Computed values

Q: What does DFT-HSE06 give for trigonal H6 In1 Ru1 Tl1 (space group P312, #149)?
A: The theoretical band gap Eg is 2.28 eV.

Task: estimate the DFT-PBEsol result for LaTeO3F (space group P-1).
Answer: theoretical band gap Eg 3.56 eV

Task: estimate the DFT-PBEsol result for monoclinic Ga1 N6 Sc2 Y3 (space group C2/m, #12) (on the lattice of Y3Sc2InN6).
Answer: theoretical band gap Eg 0.46 eV

Task: estimate the DFT-HSE06 result for tetragonal Au3 In1 Zr4 (space group P4/mmm, #123).
Answer: theoretical band gap Eg 0.00 eV

Q: What does DFT-PBEsol give for HgHfBr6 (space group R-3)?
A: The theoretical band gap Eg is 1.49 eV.

Task: estimate the r2SCAN+rVV10 result for monoclinic ordered BaSi0.5Ge0.5Se3 (space group C2, #5).
Answer: theoretical band gap Eg 1.88 eV

Task: estimate the DD-PBE0 result for monoclinic ordered Cs0.5Rb0.5HTe (space group Pm, #6).
Answer: theoretical band gap Eg 4.43 eV

Task: estimate the GW (G0W0 from r2SCAN) result for monoclinic ordered Mg0.6Zn0.4S0.2Te0.8 (space group Cm, #8) (on the lattice of Cd3Zn2STe4).
Answer: theoretical band gap Eg 2.96 eV

Task: estimate the DFT-HSE06 result for orthorhombic ordered Ga0.75Al0.25As0.5Sb0.5 (space group Pmm2, #25).
Answer: theoretical band gap Eg 0.79 eV

Task: estimate the DFT-HSE06 result for monoclinic Ba1 Nb1 O6 Sc1 Sr1 (space group Cm, #8).
Answer: theoretical band gap Eg 4.39 eV

Task: estimate the r2SCAN+SOC result for ScLa2Zn3 (space group P4/mmm).
Answer: theoretical band gap Eg 0.00 eV

Task: estimate the DFT (LDA) result for YAlTe3 (space group P21/m).
Answer: theoretical band gap Eg 0.87 eV